DFT results

orthorhombic AuCu4 (010) in Immm, 5.3 Å film by PBEsol → surface energy 1.66 J/m2; vs experimental value: Cu0.8Au0.2 (alloy): mean surface energy 1.16 J/m² (1123 K)
Hg5Se3Te2 in Imm2, (100) surface, 8.9 Å film by r2SCAN+D4 (remark: doubtful: the cells may differ in a second way, such as a distortion that only some of them made, so their differences needn't come from the stated change) → surface energy 0.22 J/m2
Ga6P2As3Sb in Cm, (010) surface, 12.0 Å film by r2SCAN → surface energy 0.65 J/m2
monoclinic Bi2FeO6Sn (010) in P2_1/c, 6.0 Å film by SevenNet-0 (machine-learned potential) → surface energy 0.54 J/m2
tetragonal Co2InU2 (100) in P4/mbm, 7.3 Å film by PBEsol → surface energy 1.91 J/m2
Cu2Si in P-62m, (10-10) surface, 4.0 Å film by HSE06 (remark: doubtful: it includes the strain energy of another functional's geometry) → surface energy 1.14 J/m2
rhombohedral Ag2AlCu4 (11-20) in R3m, 6.8 Å film by PET-OMat-S (machine-learned potential) → surface energy 1.09 J/m2
Sc5RuAu4 in P4/mmm, (110) surface, 9.3 Å film by PBEsol → surface energy 1.38 J/m2